Simulation summary

Crystal	System	Theory	Remark	Shortest bond length Si-F [Å]	Longest bond length Si-F [Å]	Shortest bond length Si-O (to the surface) [Å]	Longest bond length Si-O (to the surface) [Å]	Height above the adsorbate-free surface's top heavy atom [Å]
amorphous SiO2 with 4.1 OH per nm²	Si atom (in F2Si; bonded to 2 F, and to 2 O of the surface) of the adsorbed product of the step O-H* + O-SiF3* → (O)2SiF2* + HF (earlier: SiF4 binds at O-H and loses F as HF), coverage 0.69 per nm²	r2SCAN+rVV10	one small patch, and a learned potential made the glass; the surface is metastable, as it has a lower form; the product may have lower forms	1.56	1.57	1.61	1.62	0.2